First-principles data

Calculations on AlP₃O₆N₂ [C2] with derived from diffusion Monte Carlo on cohesion (with LDA's fixed nodes) and from the RPA on formation and cohesion (on r2SCAN's orbitals) yield a RPA underbinding in the cohesive energy of 0.32 eV per atom.